First-principles data

trigonal CsHgTlCl6 (space group #149) was studied in MVS, where its conduction-band effective mass equals 1.13 m_0.
Ge2AlTaO6 (space group R-3) (R-3 order with 100% unlike pairs) was studied in HSE (remark: doubtful: it includes the strain energy of another functional's geometry), where its E_f equals -2.25 eV/atom.
monoclinic CrRu2Pt6 (space group #12) (at the lattice parameters of CrRu2Rh6) was studied in HSE, where its DOS near EF (about ±0.2 eV) equals 0.749 states/eV per atom.
tetragonal CoFeAl (space group #107) was studied in RPA@PBEsol (remark: doubtful: it includes the strain energy of another functional's geometry), where its E_f equals -0.22 eV/atom.